Computed values

Crystal & Symmetry & Functional & Elastic constant (C46) [GPa] \\
\hline
Ca$_8$Rh$_2$Ag & Cm, #8 & r²SCAN & 1.8 \\